We ran r²SCAN on the (001) surface of MgAu8Ga2 in C2/m (12.4 Å film) and found that its work function φ is 4.6 eV.

We ran GGA-PBEsol on C on the O site (CO) (site 3 of 8) in SiO2 (silicon dioxide) in P1, no. 1 (on 1 of 32 sublattice sites) and found that its lattice parameter along the a axis is 4.970 angstrom, its b-axis length is 7.135 angstrom, its lattice constant c is 7.147 angstrom, its average bond length at the dopant site (2 nearest neighbors) is 1.804 angstrom and its ΔV/V (per-atom volumes) is 1.147 %.

When the HNiOCl(010) surface in R3m, no. 160 (d_slab = 6.5 Å) is calculated with HISS (remark: doubtful: it includes the strain energy of another functional's geometry), the surface energy is 0.4 J/m².

We ran r²SCAN on Zn on the Ga site (ZnGa) (10-fold site) in ScIr2Ga4 in R-3m, no. 166 (on 1 of 16 sublattice sites) and found that its lattice parameter along the a axis is 4.315 angstrom, its lattice constant c is 20.86 angstrom, its average bond length at the dopant site (10 nearest neighbors) is 2.768 angstrom and its ΔV/V (per-atom volumes) is -0.082 %.

We ran PET-OMat-S (machine-learned potential) on SrPd2InSi in P4/nmm, no. 129 and found that its ΔEf is -0.7 eV atom⁻¹.

We ran HSE on GeTe2 (germanium ditelluride) in P4_12_12, no. 92 and found that its lattice parameter along the a axis is 6.669 angstrom, its ρ is 5.159 g/cm³, its average nearest-neighbor distance ⟨dNN⟩ is 2.579 angstrom and its mean interatomic distance between germanium and its 4 nearest neighbouring atoms is 2.602 angstrom.

When a two-dimensional (2D) nanosheet of TaSn3S6Se2 in Pm, no. 6 (2L) is calculated with HSE06+D3(BJ), the calculated energy gap is 0.0 eV.

When Cd3ZnS3Te in R3m, no. 160 is calculated with Stillinger-Weber (force field), the C44 is 32.40 GPa, the Poisson's ratio (Voigt–Reuss–Hill average) is 0.267, the polycrystalline longitudinal sound velocity is 4.592 km/s, the speed of sound (shear waves, polycrystal) is 2.590 km/s and the Debye temperature ΘD from the average sound velocity is 290.9 K.

When a (100) surface slab of Fe2Pd3Ni (film thickness ca. 12 Å, Miller indices {112} in the underlying tetragonal lattice, Co substitution at the outermost Fe positions) is calculated with HSE, the work function φ is 4.3 eV.

We ran r²SCAN on Ti on the Nb site (TiNb) in Sc2NbZn in P4/mmm, no. 123 (on 1 of 8 sublattice sites) and found that its lattice parameter along the a axis is 3.133 angstrom, its lattice constant c is 7.957 angstrom, its average bond length at the dopant site (12 nearest neighbors) is 3.082 angstrom and its ΔV/V (per-atom volumes) is 0.044 %.

When the PbCdSe2(10-10) surface in P6_3mc, no. 186 (d_slab = 3.7 Å) is calculated with rSCAN (remark: doubtful: it includes the strain energy of another functional's geometry), the surface energy is 0.3 J/m².

We ran r²SCAN on a neutral O vacancy (VO) (site 1 of 3) in SrCaHf2O6 in Imm2, no. 44 (30-atom host supercell) and found that its mean outward NN displacement Δr around the defect is -0.002 angstrom and its maximum host-atom displacement Δr_max is 0.225 angstrom.

We ran EAM (force field) on Fe2Pd8Au in C2/m, no. 12 (remark: without LO-TO splitting) and found that its highest optical phonon frequency at Γ is 213 cm^-1.

When Nb2IrAl3 in P6_3/mmc, no. 194 is calculated with MS-B86bl, the ΔEf is -0.6 eV atom⁻¹.

When NbP (niobium monophosphide) in P2_1/m, no. 11 is calculated with PET-OMAD-S (machine-learned potential), the V/N is 15 Å3/atom.

We ran r²SCAN on Si on the N site (SiN) (site 2 of 4) in In3N2P in P1, no. 1 (on 1 of 16 sublattice sites) (remark: doubtful) and found that its energy of substitution is 1.6 eV.

When a neutral vanadium-on-Cr antisite defect in V5Cr in Cmmm, no. 65 (24-atom supercell, Cr-rich conditions) is calculated with HSE (remark: doubtful: it includes the strain energy of another functional's geometry), the formation energy E_f is -0.9 eV.

When RbCdSbBr3Cl3 in P1, no. 1 is calculated with rSCAN (remark: doubtful), the hole effective mass mh* harmonically averaged over directions is 3.590 m0.

We ran GGA-PBEsol on Pb5S2SeTe2 in C2/m, no. 12 and found that its Debye temperature ΘD from the average sound velocity is 200.9 K.

When a (110) surface slab of PdNi4 (thickness ≈ 9 Å, indexed as {100} in the underlying cubic cell, Au substituted for the outermost Pd) is calculated with GGA-PBEsol, the average nearest-neighbor distance ⟨dNN⟩ is 2.414 angstrom, the thickness excluding van der Waals radii is 7.836 angstrom and the dNN between a substituted site and the rest of the film is 2.683 angstrom.

We ran r²SCAN+D3(BJ) on Ag2TeSO6 in Cm and found that its ρ is 5.029 g/cm³, its average nearest-neighbor distance ⟨dNN⟩ is 1.775 angstrom, its lattice parameter along the a axis is 6.136 angstrom, its b-axis length is 7.637 angstrom, its lattice constant c is 7.243 angstrom and its interaxial angle β in the conventional cell is 113.5 degrees.

We ran r²SCAN on ScPtZn in P-62m, no. 189 and found that its ΔEf is -1.0 eV atom⁻¹.

We ran PET-OMat-S (machine-learned potential) on the (101) surface of ScZrSe in P4/nmm (10.4 Å film) and found that its surface energy is 1.4 J/m².

We ran r²SCAN+D3(BJ)-ATM on a neutral S vacancy (VS) (site 6 of 7) in Nb2Mo2S7Se in Pm, no. 6 (24-atom host supercell) and found that its density of electronic states g(E) within roughly 0.4 eV on either side of the Fermi level is 0.437 states/eV per atom.

We ran GGA-PBEsol on Hg on the Tl site (HgTl) in Pd3TlH in Pm-3m, no. 221 (on 1 of 7 sublattice sites) and found that its energy of substitution is 0.3 eV.

We ran PBEsol+DMFT on NbMoSeTe3 in P3m1 and found that its largest paramagnetic-state d-shell local moment at long times is 0.304 Bohr magnetons and its maximum equal-time d-shell moment is 1.796 Bohr magnetons.

We ran DFT-LDA on the CsCo2P2(100) surface in I4/mmm, no. 139 (d_slab = 3.6 Å) and found that its work function φ is 4.0 eV.

We ran GGA-PBEsol on the CaNi2In2(001) surface in C2/m, no. 12 (d_slab = 9.7 Å) (remark: doubtful) and found that its density of electronic states g(E) within roughly 0.2 eV on either side of the Fermi level is 0.653 states/eV per atom.

When P on the C site (PC) in a sheet of Sc4C2F3 (on 1 of 8 sublattice sites) is calculated with HSE, the density of electronic states g(E) within roughly 0.4 eV on either side of the Fermi level is 0.254 states/eV per atom.

When the (001) surface of MnCo5Ga6 in Immm (18.0 Å film) is calculated with r²SCAN, the density of electronic states g(E) within roughly 0.2 eV on either side of the Fermi level is 0.399 states/eV per atom, the spin polarization near EF is 2.97 % and the largest local spin magnetic moment μ_spin is 3.514 Bohr magnetons.

We ran r²SCAN+D3(BJ) on a two-dimensional (2D) nanosheet of monoclinic gallium(II) telluride in C2/m, no. 12 (1L) and found that its electron band mass is 0.31 m0.

We ran MS-B86bl on Mo2ReSe6 in Cm and found that its density of electronic states g(E) within roughly 0.2 eV on either side of the Fermi level is 0.447 states/eV per atom.